First-principles data

formula  system  theory  remark  result
bare RuAl(110)  surface Ru atom (bonded to 6 Al and 4 Ru, and to Ru of the adsorbate; 0.1 Å above the adsorbate-free surface's top heavy atom; Ru-Al 2.56 to 2.66 Å, Ru-Ru 2.97 to 3.07 Å, Ru-adsorbate Ru 2.35 Å) beside intact adsorbed (benzene)(1,3-cyclohexadiene)ruthenium, coverage 1.00 per nm²  PBEsol ΔSCF on r2SCAN+rVV10 geometries  its lab check passed, but had no case like this; partly dissociated, with a bond stretched by over 18%; at best metastable, as a reacted form is lower  core-level Ru 3d5/2 binding-energy shift (relative to the substrate's own line) 0.39 eV
clean (110) surface of GaAs  Ru atom (bonded to 4 O, and to As of the surface) of intact adsorbed RuO4, at a coverage of 0.74/nm²  r2SCAN ΔSCF on r2SCAN+rVV10 geometries  not checked against measurements; partly dissociated, with a bond stretched by over 18%; a bond of the surface opens; less sure, as electrons probably drifted into a level that the hole pulls down; less sure for a transition metal in a compound  core-level Ru 3d5/2 binding-energy shift (relative to Ru bonded to 4 O in gaseous RuO4) -7.27 eV; final-state (screening) part of the Ru 3d5/2 shift (relative to Ru bonded to 4 O in gaseous RuO4) -3.65 eV
W(110)-(2×1) with 0.5 ML of O in threefold hollow sites  Ru atom (in O2Ru; bonded to 2 O, and to 3 W of the surface) of reacted RuO4 (split into O2Ru (on W) and 2 × O (on W)), at a coverage of 0.88/nm²  r2SCAN ΔSCF on r2SCAN+rVV10 geometries  not checked against measurements; other products may be lower; less sure for a transition metal in a compound  core-level Ru 3d5/2 binding-energy shift (relative to Ru bonded to 4 O in gaseous RuO4, after adding the adsorbate-free surface's work function) -11.46 eV; initial-state part of the Ru 3d5/2 shift (relative to Ru bonded to 4 O in gaseous RuO4, after adding the adsorbate-free surface's work function) -7.23 eV; final-state (screening) part of the Ru 3d5/2 shift (relative to Ru bonded to 4 O in gaseous RuO4, after adding the adsorbate-free surface's work function) -4.23 eV
bare Rh(111)  Ru atom (bonded to 6 C, and to 4 Rh of the surface) of intact adsorbed RuCp2, coverage 1.01 per nm²  r2SCAN ΔSCF on r2SCAN+rVV10 geometries  not checked against measurements; partly dissociated, with a bond stretched by over 18%; at best metastable, as a reacted form is lower; less sure for a transition metal in a compound  core-level Ru 3d5/2 binding-energy shift (relative to Ru bonded to 10 C in gaseous RuCp2, after adding the adsorbate-free surface's work function) -0.88 eV; initial-state part of the Ru 3d5/2 shift (relative to Ru bonded to 10 C in gaseous RuCp2, after adding the adsorbate-free surface's work function) 2.34 eV; final-state (screening) part of the Ru 3d5/2 shift (relative to Ru bonded to 10 C in gaseous RuCp2, after adding the adsorbate-free surface's work function) -3.22 eV